DFT results

According to PET-OMat-S (machine-learned potential), HfV2O6 (space group C2) has a VRH shear modulus G of 8.32 GPa, a polycrystalline Young's modulus (Hill) of 19.01 GPa, a Poisson's ratio (Hill) of 0.142, a speed of sound (longitudinal, polycrystalline) of 2.411 km s⁻¹, a transverse wave speed c_T in a polycrystalline solid of 1.557 km s⁻¹ and a θ_D from the mean sound velocity of 186.7 K.
At the DFT (r2SCAN) level, CdHgSe2 (space group P-4m2) shows a formation energy from the elements of -0.51 eV atom⁻¹.
According to DFT (PBEsol), Pb5C3Ge2 (space group P3m1, #156) (at 3 GPa) has a DOS near E_F (about ±0.2 eV) of 0.274 states/eV per atom.
At the PET-OMat-S (machine-learned potential) level, GeSc2Se2Te2 (space group I-4m2, #119) (+0.8% biaxial strain in the (001) plane) shows a volume per atom of 27.3 Å³ per atom.
According to PET-OMat-S (machine-learned potential), W3ZrSi2Ge2 (space group Pmm2, #25) (remark: doubtful: it relaxed to a cell whose proportions differ from the given one's by over 8%) has a volume per atom of 16.4 Å³ per atom.
According to DFT (LDA), CaMgS2 (space group P4/mmm) has a computed band gap E_g of 1.96 eV.
According to r2SCANh, BiMn2Cl (space group P3m1, #156) has a computed min. direct gap of 0.608 eV and a largest on-site spin moment of 4.360 μB.
According to DFT (PBE), Sn2Bi2Au3Pt (space group P3m1, #156) has a volume per atom of 24.6 Å³ per atom.
According to WC, Sc5Y2N7 (space group R-3m, #166) (+3% biaxial strain in the (0001) plane) has a DOS near E_F (about ±0.4 eV) of 0.044 states/eV per atom.
At the DFT (PBE) level, In2CaC2 (space group P2/m, #10) (on the lattice of CaGa2C2) shows a DOS near E_F (about ±0.2 eV) of 0.335 states/eV per atom.
According to PW91, TaMo5 (space group P2/m) has a lowest Γ-point phonon frequency excluding acoustic modes (imaginary reported as negative) of 122.4 cm-1.
At the DFT (r2SCAN) level, WHfN2 (space group P-6m2, #187) (at 4 GPa) shows a lattice parameter a of 2.930 Å, a cell parameter along the c axis of 5.758 Å, a density of 15.14 g cm⁻³ and a mean NN distance of 2.176 Å.
At the PBE+D3 level, ordered HgSe0.5Te0.5 (space group R3m, #160) shows a lowest Γ-point phonon frequency excluding acoustic modes (imaginary reported as negative) of 13.68 cm-1.
According to rVV10, Cu3GeO4 (space group Cm) has a DOS near E_F (about ±0.2 eV) of 0.691 states/eV per atom, a spin polarization near E_F of -4.25 % and a largest on-site spin moment of 0.395 μB.
At the PET-OMat-S (machine-learned potential) level, PdCo7Fe2 (space group P3m1, #156) shows an elastic modulus C44 of 38.09 GPa, a Poisson's ratio (Hill) of 0.339, a speed of sound (longitudinal, polycrystalline) of 4.898 km s⁻¹, a transverse wave speed c_T in a polycrystalline solid of 2.420 km s⁻¹ and a θ_D from the mean sound velocity of 357.8 K.
At the DFT (PBE) level, GaP (gallium phosphide) (space group R-3m, #166) (+2% biaxial strain in the (11-20) plane) shows a strain energy of 8.084 meV atom⁻¹ and a mean biaxial stress (tension positive) of 3.135 GPa.